Simulation summary

formula & symmetry & theory & result \\
\hline
YPSe$_2$S$_2$ & P$\bar{1}$ & r2SCAN+rVV10 & electron effective mass at 16° from [110] 0.57 m_0; electron effective mass at 16° from [1$\bar{1}$0] 0.68 m_0; electron effective mass along a direction 14° from [001] 5.3 m_0 \\
CaSnI$_4$ & P2/m & r2SCAN+rVV10 & m$_e$* along b 0.27 m_0; effective mass of electrons along the crystallographic c axis 0.60 m_0; electron effective mass perpendicular to the bc plane 7.7 m_0 \\